YAlN2 (R-3m) by PBE => lowest optical-branch frequency at the BZ center (negative for an imaginary mode) 156.1 cm-1, mean electronic dielectric constant ε∞ 8.061, polarization-averaged long-wavelength refractive index 2.839, optical birefringence (extraordinary minus ordinary) 0.044